Simulation summary

Formula	System	Method	Remark	Result
Ge(111) with a full layer of H, one on each top Ge atom	etch step (*Ge)3Ge(OCH3) + HCl(g) → (*Ge)2GeCl(OCH3) + *GeH (HCl breaking the Ge-Ge back bond), lateral cell area of 1.25 nm²	ωB97M-V//r²SCAN+rVV10	not checked against measurements	binding energy of the reactant on the surface before reaction (negative if bound) -0.39 eV; reaction energy with the separated reactants as the zero of energy 0.15 eV
α-cristobalite SiO2(101) with 4.9 single silanols per nm²	reaction O-VO(OiPr)2* + H → O-VO(OiPr)(OCMe2)* + H2 (hydrogen abstraction by a radical; following O-H* + VO(OiPr)3 → O-VO(OiPr)2* + iPrOH; the grafted V is bonded to one O of the surface), 1.63 nm² cell	r²SCAN+rVV10	not checked against measurements	pre-reaction adsorption energy, negative when bound -0.05 eV; E(separated products) − E(separated reactants) -1.19 eV; E(separated products, best site found) − E(separated reactants) -1.29 eV; energy change from separated reactants to products still adsorbed on the surface -1.25 eV; energy cost of desorbing the gaseous product from the surface 0.06 eV